Calculated properties

orthorhombic SrBi<sub>2</sub>Nb<sub>2</sub>O<sub>9</sub> was studied in r²SCAN (remark: signs depend on the cell's orientation), where its SHG coefficient d<sub>33</sub> equals -11.6 pm/V, its SHG coefficient d<sub>32</sub> equals -5.60 pm/V and its SHG coefficient d<sub>31</sub> equals -2.27 pm/V. Within r²SCAN, CaZn2TeO6 [R3] (remark: signs depend on the cell's orientation) is found to have a SHG coefficient d<sub>31</sub> of -1.40 pm/V, a SHG coefficient d<sub>11</sub> of 1.02 pm/V, a SHG coefficient d<sub>33</sub> of -0.46 pm/V and a SHG coefficient d<sub>22</sub> of 0.12 pm/V.